{"formula": "MnBi2Se2Te2", "sg": "R3m", "case": "sheet, 1 layer", "xc": "rev-vdW-DF2", "remark": "doubtful", "valence band maximum below the vacuum level [eV]": 4.73}
{"formula": "LaLuO3", "sg": "P3m1", "case": "(11-20) surface, 7.5 Å film", "xc": "HSE06@PBE", "valence band maximum below the vacuum level [eV]": 5.50}
{"formula": "tetragonal Na6PbO5", "sg": "I4mm, no. 107", "case": "(1 0 0) facet, 11.7 Å slab", "xc": "HSE06", "valence band maximum below the vacuum level [eV]": 4.15}
{"formula": "monoclinic Sb2OTe2", "sg": "C2/m, no. 12", "case": "two-dimensional (2D) nanosheet, 2 ML", "xc": "PBE+D3(BJ)", "valence band maximum below the vacuum level [eV]": 4.49}
{"formula": "GaAlN2", "sg": "Cm", "case": "(010) surface, 4.8 Å film", "xc": "PBE", "valence band maximum below the vacuum level [eV]": 5.45}
{"formula": "monoclinic ZrSn2S6", "sg": "C2/m, no. 12", "case": "two-dimensional (2D) nanosheet, 2 ML", "xc": "HSE06@PBE", "valence band maximum below the vacuum level [eV]": 7.17}
{"formula": "monoclinic InGaAlBSb4", "sg": "Cm, no. 8", "case": "(0 1 0) facet, 4.3 Å slab", "xc": "r2SCAN", "valence band maximum below the vacuum level [eV]": 5.28}
{"formula": "scheelite-type RbTcO4", "sg": "I41/a", "case": "(001) surface, 6.5 Å film", "xc": "LDA", "valence band maximum below the vacuum level [eV]": 7.72}